DFT results

hydroxylated α-cristobalite SiO2(101) (single silanols, 4.9 OH/nm²), band of the Si-O stretch of O bonded to Mo and Si (mixed with the Mo-O stretch of O bonded to Mo and Si; one mode per cell) at the reacting site after the step O-MoOCl3* + NH3 → O-MoOCl2(NH2)* + HCl (earlier: MoOCl4 binds at O-H and loses Cl as HCl), 1.6 nm² surface cell
functional: PBEsol
remark: not checked against measurements; the product may have lower forms; rough, from few k-points
infrared intensity (per cell, summed over both in-plane directions): 150 km/mol